Calculated properties

According to r2SCAN+rVV10, Pb18Ti5WO36 in No. 8 (ISPIN = 1) has a density of 8.36 g cm⁻³ and a cohesive energy Ec of 4.93 eV/atom. According to r2SCAN+rVV10, AcAl3Te6 in No. 130 has a computed electronic band gap of 1.74 eV. According to HSE06, CdIn4P4S in No. 160 has a computed electronic band gap of 1.30 eV. At the r2SCAN level, CaCu5-type LaNi5(11-21) in No. 191 shows an electron work function of 3.73 eV. Experimentally, LaNi5 (phase not stated) has a work function of 3.47 eV (1200 to 1450 K, thermionic, at maximum emission current, thermionic emission). According to r2SCAN+rVV10, ordered MgIn0.5Ga0.5I3(10-2) in No. 11 has a γ_surf of 0.20 J/m2. At the r2SCAN+rVV10 level, ordered Mg0.5Cd0.5S(100) in No. 92 shows a γ_surf of 0.49 J/m2. At the HSE06 level, SnMoO4F2 in No. 2 shows a computed electronic band gap of 3.45 eV. At the HSE06 level, NiPtP4 in No. 33 shows a computed smallest direct band-gap energy Eg,dir of 1.01 eV and a bandgap calculated with spin–orbit coupling (SOC) of 0.82 eV. At the r2SCAN+rVV10 level, GdAg16In14GaSe16S16 in No. 1 shows a formation enthalpy of -0.57 eV/atom. At the r2SCAN+rVV10 level, Tl2Pd3Se4 in No. 69 shows a magnetic moment of 0.00 μ_B/atom. At the DD-r2SCANH level, LiNO3 in No. 167 shows a DD-r²SCANH direct–fundamental gap difference Eg,dir − Eg of 0.42 eV. According to r2SCAN+U+rVV10, with faces that a learned potential relaxed and DFT didn't, Rb2Mo3O10 in No. 62 has a 5 nm particle formation energy from slabs optimized with a machine learning potential rather than DFT of -2.016 eV/atom.